Simulation summary

Compound  Symmetry  System  Theory  Remark  Result
fluorinated α-Al2O3(0001), with 15.3 F per nm²  -  reaction Al(CH3COO)2* + F* + CH3COOH(g) → Al(CH3COO)3* + HF(g) at a top Al atom (originally bonded to 3 O and 3 F), 1.37 nm² cell  RPBE//r2SCAN+rVV10  not checked against measurements  reaction energy for uptake of the ligand 0.64 eV
CuAl2  I4/mcm  free-standing 1.12 nm thick (101) film, 18 atomic layers, both faces Al-terminated and cut 0.34 Å above the next Cu layer, with 4.3 N atoms/nm² adsorbed in an ordered layer on the top face, 300 K, current along [1-1-1], by projection on atomic spheres  r2SCAN  partly reconstructed from the ideal cut  relative contribution of atomic layer 12 from the top (aluminum) to the ballistic conductance 3.5 %; relative contribution of atomic layer 13 from the top (aluminum) to the ballistic conductance 3.4 %; relative contribution of atomic layer 14 from the top (copper) to the ballistic conductance 9.2 %; relative contribution of atomic layer 15 from the top (aluminum) to the ballistic conductance 3.4 %; relative contribution of atomic layer 16 from the top (aluminum) to the ballistic conductance 3.0 %; relative contribution of atomic layer 17 from the top (copper) to the ballistic conductance 8.4 %